First-principles data

At the PET-OMat-S (machine-learned potential) level, ordered GeS0.1Se0.1Te0.8 [C2/m, no. 12] shows a lowest zone-centre optic mode frequency (negative when imaginary) of -129.5 cm-1. According to DFT-PBEsol, TiV2Cr [Immm, no. 71] has a lowest zone-centre optic mode frequency (negative when imaginary) of 183.7 cm-1. At the MACE-MPA-0+D3(BJ) (machine-learned potential) level, PtN2O2 [R-3m, no. 166] (remark: doubtful: it relaxed to a cell whose proportions differ from the given one's by over 8%) shows a lowest zone-centre optic mode frequency (negative when imaginary) of 44.74 cm-1. According to DFT-PBEsol, Bi2InSe4Cl [C2/m, no. 12] has a lowest zone-centre optic mode frequency (negative when imaginary) of 33.87 cm-1. According to SevenNet-l3i5 (machine-learned potential), Fe3Co3Ni [I4mm, no. 107] (remark: doubtful: it relaxed to a cell whose proportions differ from the given one's by over 8%) has a lowest zone-centre optic mode frequency (negative when imaginary) of 96.78 cm-1. At the DFT-PBEsol level, RbCuCaS2 [Cmme, no. 67] shows a lowest zone-centre optic mode frequency (negative when imaginary) of -37.40 cm-1, a ⟨ε_∞⟩ of 4.142 and a zero-frequency electronic refractive index (directional average) of 2.035. According to DFT-PBEsol, TiSiC2 [P6_3mc, no. 186] (with the lattice vectors of HfSiC2) has a lowest zone-centre optic mode frequency (negative when imaginary) of 94.08 cm-1. According to DFT-PBEsol, ordered In0.5Ga0.5S0.75Te0.25 [Pm, no. 6] has a lowest zone-centre optic mode frequency (negative when imaginary) of 40.56 cm-1. According to PET-MAD-S 1.6 (machine-learned potential), BaMgF2 [R-3m] has a lowest zone-centre optic mode frequency (negative when imaginary) of 123.6 cm-1. At the PET-OMat-S (machine-learned potential) level, Mn12Ge5 [R32] shows a lowest zone-centre optic mode frequency (negative when imaginary) of 72.25 cm-1. At the PET-MAD-S 1.6 (machine-learned potential) level, RbAlP [C2/m, no. 12] shows a lowest zone-centre optic mode frequency (negative when imaginary) of 63.85 cm-1. According to PET-OMat-S (machine-learned potential), PrPtPdMg [P6_3mc, no. 186] has a lowest zone-centre optic mode frequency (negative when imaginary) of 56.66 cm-1.